Calculated properties

| Crystal | Symmetry | System | Functional | Remark | Result |
|---|---|---|---|---|---|
| GaSiS3 | P-31m | mobile holes (h⁺) | HSE06+SOC | - | maximum power factor per unit relaxation time (PF/τ) at room temperature 21 ×10¹⁰ W/(m K² s); maximum power factor per unit relaxation time (PF/τ) at 600 K 37 ×10¹⁰ W/(m K² s); maximum power factor per unit relaxation time (PF/τ) at 900 K 47 ×10¹⁰ W/(m K² s) |
| In5As3S3 | Pmm2 | mobile holes (h⁺) | r²SCAN+SOC | The undoped crystal's own electrons and holes change the coefficient by 10 μV/K or more up to 10¹⁸ per cm³ at 900 K, and the second set's often at heavier doping and lower temperature too. Those values hang on the gap, and on giving electrons and holes the same relaxation time. r2SCAN usually makes a gap too narrow. HSE06 gives these bands a gap of 0.98 eV | maximum power factor per unit relaxation time (PF/τ) at room temperature 6.1 ×10¹⁰ W/(m K² s); maximum power factor per unit relaxation time (PF/τ) at 600 K 10 ×10¹⁰ W/(m K² s); maximum power factor per unit relaxation time (PF/τ) at 900 K 15 ×10¹⁰ W/(m K² s) |
| antifluorite Li2Te | Fm-3m | electrons | r²SCAN+SOC | - | maximum power factor per unit relaxation time (PF/τ) at room temperature 7.9 ×10¹⁰ W/(m K² s); maximum power factor per unit relaxation time (PF/τ) at 600 K 22 ×10¹⁰ W/(m K² s); maximum power factor per unit relaxation time (PF/τ) at 900 K 40 ×10¹⁰ W/(m K² s) |
| ordered inverse spinel TiZn2O4 | - | conduction electrons | r²SCAN+SOC | - | maximum power factor per unit relaxation time (PF/τ) at room temperature 5.1 ×10¹⁰ W/(m K² s); maximum power factor per unit relaxation time (PF/τ) at 600 K 12 ×10¹⁰ W/(m K² s); maximum power factor per unit relaxation time (PF/τ) at 900 K 15 ×10¹⁰ W/(m K² s) |
| Li2O | Fm-3m | holes | r²SCAN+SOC | - | maximum power factor per unit relaxation time (PF/τ) at room temperature 31 ×10¹⁰ W/(m K² s); maximum power factor per unit relaxation time (PF/τ) at 600 K 66 ×10¹⁰ W/(m K² s); maximum power factor per unit relaxation time (PF/τ) at 900 K 93 ×10¹⁰ W/(m K² s) |
| Ca3As2O8 | R-3m | mobile holes (h⁺) | r²SCAN+SOC | - | maximum power factor per unit relaxation time (PF/τ) at room temperature 20 ×10¹⁰ W/(m K² s); maximum power factor per unit relaxation time (PF/τ) at 600 K 35 ×10¹⁰ W/(m K² s); maximum power factor per unit relaxation time (PF/τ) at 900 K 40 ×10¹⁰ W/(m K² s) |
| LaCa2SbO6 | P21/c | conduction electrons | HSE06+SOC | - | maximum S²σ/τ at room temperature for abs(S) ≥ 100 μV/K 4.6 ×10¹⁰ W/(m K² s) |
| La3BO3S3 | P-1 | mobile holes (h⁺) | r²SCAN+SOC | - | maximum power factor per unit relaxation time (PF/τ) at room temperature 5.0 ×10¹⁰ W/(m K² s); maximum power factor per unit relaxation time (PF/τ) at 600 K 10 ×10¹⁰ W/(m K² s); maximum power factor per unit relaxation time (PF/τ) at 900 K 15 ×10¹⁰ W/(m K² s) |
| AlSiTe3 | P-31m | mobile holes (h⁺) | HSE06+SOC | - | maximum S²σ/τ at room temperature for abs(S) ≥ 100 μV/K 16 ×10¹⁰ W/(m K² s) |
| CdS | R3m | conduction electrons | HSE06+SOC | - | maximum power factor per unit relaxation time (PF/τ) at room temperature 1.7 ×10¹⁰ W/(m K² s); maximum power factor per unit relaxation time (PF/τ) at 600 K 4.6 ×10¹⁰ W/(m K² s); maximum power factor per unit relaxation time (PF/τ) at 900 K 8.5 ×10¹⁰ W/(m K² s) |
| Ga3PTe3 | Cm | mobile holes (h⁺) | r²SCAN+SOC | The undoped crystal's own electrons and holes change the coefficient by 10 μV/K or more up to 10¹⁹ per cm³ at 300 K, up to 10²⁰ at 600 K and up to 10²⁰ at 900 K, and the second set's often at heavier doping and lower temperature too. Those values, of which some even have their sign reversed, hang on the gap, and on giving electrons and holes the same relaxation time. r2SCAN usually makes a gap too narrow. HSE06 gives these bands a gap of 0.38 eV | maximum power factor per unit relaxation time (PF/τ) at room temperature 7.9 ×10¹⁰ W/(m K² s); maximum power factor per unit relaxation time (PF/τ) at 600 K 19 ×10¹⁰ W/(m K² s); maximum power factor per unit relaxation time (PF/τ) at 900 K 24 ×10¹⁰ W/(m K² s) |
| TbH3 | P-3c1 | mobile holes (h⁺) | r²SCAN+SOC | The undoped crystal's own electrons and holes change the coefficient by 10 μV/K or more up to 10¹⁹ per cm³ at 300 K, up to 10¹⁹ at 600 K and up to 10²⁰ at 900 K, and the second set's often at heavier doping and lower temperature too. Those values hang on the gap, and on giving electrons and holes the same relaxation time. r2SCAN can close a real gap. In the DFT code and without spin-orbit coupling, HSE06 gives these bands a gap of 0.27 eV | maximum S²σ/τ at room temperature for abs(S) ≥ 100 μV/K 2.3 ×10¹⁰ W/(m K² s); maximum S²σ/τ at 600 K for abs(S) ≥ 100 μV/K 6.2 ×10¹⁰ W/(m K² s); maximum S²σ/τ at 900 K for abs(S) ≥ 100 μV/K 11 ×10¹⁰ W/(m K² s) |
| ZrP2Se6 | R3 | conduction electrons | r²SCAN+SOC | - | maximum power factor per unit relaxation time (PF/τ) at room temperature 15 ×10¹⁰ W/(m K² s); maximum power factor per unit relaxation time (PF/τ) at 600 K 21 ×10¹⁰ W/(m K² s); maximum power factor per unit relaxation time (PF/τ) at 900 K 22 ×10¹⁰ W/(m K² s) |
| Ti3Bi2La2O12 | Fmm2 | mobile holes (h⁺) | r²SCAN+SOC | - | maximum power factor per unit relaxation time (PF/τ) at room temperature 24 ×10¹⁰ W/(m K² s); maximum power factor per unit relaxation time (PF/τ) at 600 K 44 ×10¹⁰ W/(m K² s); maximum power factor per unit relaxation time (PF/τ) at 900 K 52 ×10¹⁰ W/(m K² s) |
| GaSrAsO | P63mc | mobile holes (h⁺) | r²SCAN+SOC | - | maximum S²σ/τ at room temperature for abs(S) ≥ 100 μV/K 4.0 ×10¹⁰ W/(m K² s); maximum S²σ/τ at 600 K for abs(S) ≥ 100 μV/K 23 ×10¹⁰ W/(m K² s) |
| ScAlO3 perovskite | Pnma | holes | r²SCAN+SOC | - | maximum power factor per unit relaxation time (PF/τ) at room temperature 7.0 ×10¹⁰ W/(m K² s); maximum power factor per unit relaxation time (PF/τ) at 600 K 21 ×10¹⁰ W/(m K² s); maximum power factor per unit relaxation time (PF/τ) at 900 K 32 ×10¹⁰ W/(m K² s) |